With r2SCAN+rVV10, we obtain for a surface Ru atom (bonded to H and 9 Ru; level with the adsorbate-free surface's top heavy atom; one of 4 alike) beside reacted H2Se (split into Se (on Ru) and 2 × H (on Ru)) on bare Ru(0001) slab (coverage 0.99 × 10¹⁴ cm⁻²) (remark: other products may be lower) a bonded Ru–H distance of 1.91 Å, a min. Ru-Ru bond distance of 2.58 Å and a maximum Ru–Ru bond length of 2.72 Å.